DFT results

Within DFT-r2SCAN, HfNi₂Pd (P4/mmm, #123) is found to have a states at the Fermi level per eV per atom of its element (Hf 5d) of 0.12, a states at the Fermi level per eV per atom of its element (Ni 3d) of 0.18 and a states at the Fermi level per eV per atom of its element (Pd 4d) of 0.020.

Mg₂Na₂O₁₂S₃ (C2/c, #15) was studied in DFT-r2SCAN, where its energy above hull equals 0.0 meV/atom, its cohesive energy equals 4.63 eV/atom and its density equals 2.68 g/cm³.